{"compound": "c-BN", "system": "complex formed by a substitutional Si impurity at the B site and a substitutional C impurity at the B site, charge +1, spin 1/2, about Cs symmetry, nucleus: B with 4 N at 1.54 to 1.57 Å, 2.32 Å from the atom with the most spin", "method": "HSE06", "remark": "this charge is never the stable one; in a test radical the isotropic part was over 25% off the all-electron value", "isotropic ¹¹B hyperfine coupling a [MHz]": 18.0, "axial ¹¹B hyperfine coupling b (A∥ = a + 2b) [MHz]": 1.40}